r²SCAN+rVV10 predicts that the SrMnF6 (11-20) surface (R-3m, rhombohedral) (3.6 Å film) has a surface energy of 0.41 J/m2.

MACE-MPA-0 (machine-learned potential) predicts that a neutral Ti-on-Ta antisite (site 1 of 3) in Ta3TiV2C6 (P3m1) (48-atom cell, from the pure elements) has a formation energy of -0.75 eV.

HSE06 gives a neutral In vacancy (V_In) (site 6 of 8) in In8P4As3Sb (Cm, monoclinic) (32-atom cell) (remark: doubtful: the run may have ended in a false, metastable or unconverged electronic or spin state) a computed widest gap near the Fermi level of 0.484 eV and a computed gap between filled and empty levels of 0.000 eV.

optPBE-vdW predicts that a Ga dopant on a Sb site (Ga_Sb) in Sc4CuC2Sb (P-6m2, hexagonal) (1 in 4) has a density of states within about 0.4 eV of the Fermi level of 0.503 states/eV per atom.

PBEsol predicts that a Bi dopant on a Te site (Bi_Te) (next to 2 Cu and 2 Zr) in Cu2ZrTe3 (C2/m, monoclinic) (1 in 12) (remark: doubtful: it relaxed to a cell whose proportions differ from the given one's by over 8%) has a substitution energy of 1.46 eV.

r2SCAN predicts that a neutral S vacancy (V_S) (site 2 of 2) in SnSTe (R3m, rhombohedral) (24-atom cell) has a density of states within about 0.4 eV of the Fermi level of 0.246 states/eV per atom.

r2SCAN predicts that AuB (Fmmm, orthorhombic) has a computed band gap of 0.00 eV.

TM predicts that a neutral Rh interstitial in SrRhCoO6 (P312) (27-atom cell) (remark: doubtful: the average over energy may be far from the value at the Fermi level itself, and can even change the other way) has a density of states within about 0.4 eV of the Fermi level of 0.528 states/eV per atom and a spin polarisation near the Fermi level of -24.23 %.

PBEsol predicts that a (010) film of PtCoGe (about 9 Å thick (on the ordered crystal's own axes), with Ru for the outermost Co) has a magnetic moment of 0.13 μB/atom.

HSE06 predicts that L12 Fe3Ga (Pm-3m, cubic) has a magnetic moment of 2.03 μB/atom.

HSE03 gives a neutral Si vacancy (V_Si) (9-fold site) in TaReSi (P31m, trigonal) (27-atom cell) a density of states within about 0.4 eV of the Fermi level of 0.337 states/eV per atom.

r2SCAN gives the Hf2IrSi2 (1 0 0) surface (Immm, orthorhombic) (7.5 Å film) a surface energy of 2.64 J/m2.